r2SCAN+rVV10//rev-vdW-DF2 run on CHCHCHCCHCH on Rh(100) (remark: the same calculation in rev-vdW-DF2 missed its lab check) finished: energy of formation from CH4(g) and H2(g) = 5.17 eV
DFT-HSE06 run on V_O near the a-La2O3/a-SiO2 interface, d = 0.8 Å from interface 2 into a-La2O3, first shell 3 La / 1 Si, EF = EV (a-La2O3), μ ref. O2 molecule (remark: one site in one model; not checked against measurements) finished: E_f (q = 0) = 5.69 eV
HISS run on an O vacancy holding one H in amorphous In-La oxide (In:La = 5:1), mean over sites, Fermi level at the conduction band minimum, against ½O2 and ½H2 (remark: a learned potential made the glass; not checked against measurements; some of its traps are shallow in r2SCAN, and may ionise in a larger cell) finished: E_f (q = -1) = 4.62 eV
r2SCAN+rVV10//rev-vdW-DF2 run on atomic H adsorbed on Ru(10-15) precovered with 5.9 Si per nm², 1.35 nm² cell (remark: the same calculation in rev-vdW-DF2 missed its lab check on clean surfaces) finished: formation energy relative to H2(g) = -0.72 eV, change in E_ads with respect to the pristine surface (positive = less strongly bound) = 0.04 eV
r2SCAN+rVV10//rev-vdW-DF2 run on SiH3SiHSiH3 adsorbed on Si-terminated IrSi(011) (axes b < a < c) precovered with 5.1 F per nm², 1.57 nm² cell (remark: the same calculation in rev-vdW-DF2 missed its lab check on clean surfaces; a bond is so stretched that an adsorbate may be little more than its pieces; an adsorbed state may be short-lived) finished: energy of formation from SiH4(g) and H2(g) = -2.56 eV
rev-vdW-DF2 run on atomic Si adsorbed on Co/Si-terminated CoSi(100) precovered with 13.7 Si per nm², surface cell area 1.17 nm² (remark: this method missed its lab check on clean surfaces; the surface itself rearranges) finished: energy of formation from SiH4(g) and H2(g) = 0.03 eV, change in E_ads with respect to the pristine surface (positive = less strongly bound) = 0.34 eV
RPBE//rev-vdW-DF2 run on adsorbed cyclo[C(CHCH2)CCHCHCH] on the Al-terminated NiAl(100) surface (remark: the same calculation in rev-vdW-DF2 missed its lab check) finished: energy of formation from CH4(g) and H2(g) = 7.94 eV
r2SCAN+rVV10//rev-vdW-DF2 run on Ir(acac)2 adsorbed on the Ir(100) surface, acac: acetylacetonate (remark: the same calculation in rev-vdW-DF2 missed its lab check) finished: E_f (vs. Ir(s), CH4(g), H2O(g), H2(g)) = 8.96 eV
HSE06 (relaxed in HSE06) run on chlorine-on-oxygen substitutional defect in amorphous indium-gallium-zinc oxide (In:Ga:Zn molar ratio of 4:2:3), O position with first-shell In at 2.10, 2.11, 2.18 Å in the undefected host, EF at the CB minimum, (1/2)Cl2 and (1/2)O2 as energy references (remark: a learned potential made the glass; not checked against measurements; one site in one model; may include the glass's own relaxation) finished: E_f (q = -1) = 2.63 eV
optB88-vdW//rev-vdW-DF2 run on SiCl3 adsorbed on Si-terminated Mo3Si(110) precovered with 8.9 C per nm², 1.35 nm² cell (remark: the same calculation in rev-vdW-DF2 missed its lab check on clean surfaces; the surface itself rearranges; an adsorbed state may be short-lived; may include a further rebuilding of the surface) finished: E_f [HCl(g)/SiH4(g)/H2(g) reference] = -3.57 eV, change in E_ads with respect to the pristine surface (positive = less strongly bound) = 0.25 eV
DFT-r2SCAN run on interstitial H near the interface of Si3N4 on GaN(1-100), 1.3 Å into the amorphous Si3N4 from interface 2, bonded to 1 N at charge +1, bonded to 1 Si at charge -1, Fermi level at the VBM of GaN, against H2 molecules (remark: one site in one model; its depth differs with its charge; not checked against measurements) finished: E_f (q = +1) = -2.65 eV
RPBE//rev-vdW-DF2 run on SiH2I adsorbate on CoSi2(111) (Si termination) precovered with diisopropyl-diazabutadiene at 0.7 nm⁻², 1.49 nm² cell, iPr-dad: 1,4-diisopropyl-1,4-diazabutadiene (remark: the same calculation in rev-vdW-DF2 missed its lab check on clean surfaces) finished: E_f [SiH4(g)/HI(g)/H2(g) reference] = -1.15 eV
rev-vdW-DF2 run on Ti(N(CH3)2)3Cp adsorbed on N/Ti-terminated TiN(100) (remark: this method missed its lab check) finished: ΔEf (reference: Ti(N(CH3)2)3Cp gas) = -1.04 eV
DFT-HSE06 run on a Ga vacancy near the interface of pseudomorphic Al0.5Ga0.5N on GaN(0001), 6.2 Å into the GaN from interface 1, the Ga face, (0001), of GaN against Al0.5Ga0.5N, at a site bonded to 4 N, Fermi level at the VBM of GaN, against α-Ga (remark: one site in one model; the defect moves or rebonds away from this site; a hybrid's energy for a metal is a doubtful reference; not checked against measurements) finished: E_f (q = +4) = 5.07 eV, E_f (q = +3) = 5.25 eV, E_f (q = +2) = 6.17 eV
DFT-HSE06 run on a Ga vacancy near the interface of SiO2 on the polar faces of GaN, 0.6 Å into the GaN from interface 1, the Ga face, (0001), of GaN against SiO2, at a site bonded to 3 N + 1 O, Fermi level at the VBM of GaN, against α-Ga (remark: one site in one model; a nearby site is lower; a lower state of another sort isn't counted; includes a wider rearrangement of the stack; a hybrid's energy for a metal is a doubtful reference; not checked against measurements) finished: E_f (q = -1) = 8.96 eV, E_f (q = -3) = 13.92 eV
optB88-vdW//rev-vdW-DF2 run on CH3CHI* on Cl-precovered Mo(110), 8.9 Cl nm⁻², surface cell area 1.12 nm² (remark: the same calculation in rev-vdW-DF2 missed its lab check on clean surfaces; the layer rearranges into a higher form than its reference, and a lower one may exist) finished: E_f [CH4(g)/HI(g)/H2(g) reference] = 2.47 eV
r2SCAN+rVV10//rev-vdW-DF2 run on CH3C adsorbate on the Al/Ru-terminated RuAl(110) facet (remark: the same calculation in rev-vdW-DF2 missed its lab check; the slab's lower magnetic state isn't used) finished: energy of formation from CH4(g) and H2(g) = 1.01 eV
RPBE//rev-vdW-DF2 run on atomic N adsorbed on Si-terminated NbSi2(10-12) precovered with 5.9 N per nm², surface cell area 1.53 nm² (remark: the same calculation in rev-vdW-DF2 missed its lab check on clean surfaces; the surface itself rearranges; the layer rearranges into a lower form than its reference) finished: energy of formation from NH3(g) and H2(g) = 0.65 eV, change in E_ads with respect to the pristine surface (positive = less strongly bound) = 0.58 eV
RPBE//rev-vdW-DF2 run on Si(CH3)2(CHCH2) adsorbed on Al/Cu-terminated θ-CuAl2(101) (remark: the same calculation in rev-vdW-DF2 missed its lab check) finished: E_f [CH4(g)/SiH4(g)/H2(g) reference] = 3.64 eV
DFT-r2SCAN run on interstitial F in amorphous InGaZnO4 (cooled at 3 K/ps), at a site where it rests at charge -1 as a fluoride ion, with F bonded to Zn at 2.04 Å, In at 2.23 Å, Zn at 2.30 Å, In at 2.43 Å, Fermi level at the conduction band minimum, against ½F2 (remark: a learned potential made the glass; not checked against measurements; one site in one model; includes a lasting rearrangement of the glass) finished: E_f (q = -1) = -3.12 eV
DFT-r2SCAN run on interstitial O near the interface of orthorhombic Hf0.5Zr0.5O2(100) on amorphous Al2O3, 0.6 Å into the orthorhombic Hf0.5Zr0.5O2 from interface 1, bonded to 1 Al + 1 Hf + 1 O + 1 Zr at charge +2, bonded to 1 Al + 1 Hf + 1 Zr at charge -2, Fermi level at the VBM of orthorhombic Hf0.5Zr0.5O2, against O2 molecules (remark: one site in one model; not checked against measurements) finished: E_f (q = +1) = 0.63 eV, E_f (q = 0) = 1.08 eV
DFT-HSE06 run on interstitial H in amorphous In-Hf oxide (In:Hf = 5:1), mean over sites, Fermi level at the conduction band minimum, against ½H2 (remark: a learned potential made the glass; not checked against measurements; some of its traps are shallow in r2SCAN, and may ionise in a larger cell) finished: E_f (q = -1) = 0.65 eV
DFT-HSE06 run on nitrogen-on-oxygen substitutional defect in amorphous indium-gallium-zinc oxide (In:Ga:Zn molar ratio of 1:4:1), O position with first-shell Ga at 1.85, 1.91, 2.01 Å in the undefected host, EF at the CB minimum, (1/2)N2 and (1/2)O2 as energy references (remark: a learned potential made the glass; not checked against measurements, and a related check on crystals missed; one site in one model; includes a lasting rearrangement of the glass) finished: E_f (q = -1) = 3.20 eV
optB88-vdW//rev-vdW-DF2 run on Zr(CH3)2Cp adsorbed on Al-terminated D023-ZrAl3(110) (remark: the same calculation in rev-vdW-DF2 missed its lab check) finished: E_f [reference phases: Zr(s), CH4(g), H2(g)] = 4.39 eV